formula	space group	case	method	remark	average defect scattering rate of 2 THz phonons from mass contrast alone [ns⁻¹]	average defect scattering rate of 3 THz phonons from mass contrast alone [ns⁻¹]	average defect scattering rate of 4 THz phonons from mass contrast alone [ns⁻¹]	average defect scattering rate of 6 THz phonons from mass contrast alone [ns⁻¹]	average defect scattering rate of 8 THz phonons from mass contrast alone [ns⁻¹]	average defect scattering rate of 12 THz phonons from mass contrast alone [ns⁻¹]
3C-SiC	F-43m	substitutional Cu on the Si site, charge state 0, 3 unpaired spins, defect concentration 1e20 cm⁻³	HSE06 (partly with r2SCAN force constants) + T-matrix and Boltzmann transport	the same calculation in r2SCAN missed its lab check; leaves out scattering by the defect's spin or reorientation; from a small supercell, whose images affect the defect strongly	0.12	0.72	3.1	47	120	46